First-principles data

dissociation of Mo(acac)3* into Mo(acac)2* and acac* on Mo(110) with 24.0 preadsorbed B atoms per nm², 1.75 nm² cell, acac: acetylacetonate; rev-vdW-DF2 (remark: the search may have missed a lower arrangement of the layer; DFT didn't follow the whole path); molybdenum-oxygen distance in the activated complex (bond being broken): 2.06 Å; ν_imag of the transition state (magnitude, slab frozen): 35 1/cm; q_Bader(ads) at the TS: 0.02 e; change in forward activation energy on including zero-point energy: -0.04 eV